{"compound": "Rh-Cu-Zn-Ga compound Rh₄CuZnGa₂", "space_group": "P4/mmm", "method": "rMS-RPBEl", "computed bandgap [eV]": 0.00}